Simulation summary

DFT-r2SCAN predicts that Ta3VC4 (space group Pm-3m) (partner: Zn(0001)) has a r²SCAN adhesion energy per unit area on zinc (0001) of 1.02 J/m2 and a wetting ratio with the zinc (0001) surface calculated using the r²SCAN meta-GGA of 1.308.

DFT-r2SCAN gives NiAlGe (space group F-43m) a r²SCAN adhesion energy per unit area on zinc (0001) of 1.53 J/m2 and a wetting ratio with the zinc (0001) surface calculated using the r²SCAN meta-GGA of 1.96.